Calculated properties

Crystal, Space group, System, Theory, Calculated VBM–CBM gap [eV]
trigonal Hf₃CuCo₂, P-3m1, -, PBEsol+DMFT, 0.00
tetragonal Be₂CdZn₂Se₅, I-4m2, -, GGA-PBEsol, 1.50
monoclinic SrPb₂SnTe₃S, Pm, constrained to the CaPb₂SnTe₃S lattice, GGA-PBEsol, 0.47
rhombohedral PbZnS₂, R-3m, at p = 1.5 GPa, r²SCAN, 0.36